- ordered HgSe<sub>0.75</sub>S<sub>0.25</sub> in P-43m, #215: TM E<sub>mix</sub> (ref. HgSe and HgS, both F-43m) 2.723 meV atom⁻¹
- ordered HgSe<sub>0.25</sub>S<sub>0.75</sub> in P-43m, #215: HSE06 (remark: doubtful: it includes the strain energy of another functional's geometry) E<sub>mix</sub> (ref. HgSe and HgS, both F-43m) 6.353 meV atom⁻¹